Simulation summary

Formula; Space group; Case; Method; Remark; Result
CaPbSe₂; R-3m, rhombohedral; -; r2SCAN+rVV10; -; "G-modulus 32 GPa; Young's modulus 81 GPa"
Al₃B₈; Fmmm, orthorhombic; -; r²SCAN; -; "crystal density 2.85 g/cm³; signed distance to the hull of all other phases (positive above) 53 meV per atom; atomisation energy per atom 5.49 eV/atom; density of states at the Fermi level 0.18 per eV per atom"
ZnGa₅Ge₂N₈; P-42m, tetragonal; -; r²SCAN; -; ΔHf -0.40 eV/atom
ordered TcSe₁.₅S₀.₅; P-1, triclinic; -; r2SCAN+rVV10; -; net magnetic moment μ 0.00 μ_B/atom
CdSb₂Te₄; R-3m, rhombohedral; -; HSE06; -; calculated Eg^dir 0.58 eV
Mg₂Au; P6₂22, hexagonal; -; r²SCAN; -; "ratio of the second-largest to the largest principal plasma energy 0.78; flat-surface absorptance averaged over the solar spectrum 20 %; daylight transmittance at a film thickness of 10 nm 21 %; plasmonic figure of merit −ε′/ε″ at 300 nm 1.65; reflectivity R(λ = 300 nm) 68 %; reflectance difference between polarizations at 300 nm 4 points"
Ca₄LaBiTa₂O₁₂; R3, rhombohedral; (0001)-oriented surface; r²SCAN; may be polar; surface energy σ 1.13 J m-2
Ba2Hg(BO3)2; C2/m; -; r2SCAN0; -; "calculated Eg^dir 5.45 eV; crystal density 4.70 g/cm³"
KAu₅; P6/mmm, hexagonal; (11-21)-oriented surface; r²SCAN; -; work function Φ 4.15 eV
LaInP₂S₆; P2₁, monoclinic; -; at 0 K, r2SCAN; -; "largest clamped electro-optic coefficient 4.16 pm/V; clamped Pockels figure of merit n³r maximised over direction 57.0 pm/V; highest ratio of constant-strain n³r to relative permittivity along the field 4.10 pm/V"
GaAlH4S2BrCl5; P1; -; r2SCAN+rVV10; -; calculated E_gap 4.46 eV
TaW3C4; P-6m2; (11-20) surface; r²SCAN; -; surface energy σ 3.57 J m-2
LaP; P6₃/mmc, hexagonal; temperature: 900, bands: hse06, carriers: electrons, doping: 19; strained cells' stresses (r2SCAN); -; longitudinal modulus M passed to AMSET 133 GPa
LiCu₃; Pm-3m, cubic; -; r²SCAN; -; calculated E_gap 0.00 eV
Rh3Sn2Ge; P-6; spin-orbit: if heavy; the Boltzmann equation for a metal (r2SCAN, scaled by Ziman's formula, with PBEsol's spin-orbit correction); -; phonon contribution to the resistivity at 77 K from Ziman's formula with the r2SCAN functional and any spin-orbit coupling (SOC) correction 2.25 uOhm cm
HfSnO₄; P2/c, monoclinic; -; r²SCAN; -; bulk modulus B 199 GPa